Simulation summary

Cs3KRb2O6 (space group Imm2) by B1WC → theoretical E<sub>g</sub>^dir 3.327 eV
Pb3CdBi intermetallic (space group #11) by SevenNet-l3i5 (machine-learned potential) (remark: doubtful: it relaxed to a cell whose proportions differ from the given one's by over 8%) → compression modulus 31 GPa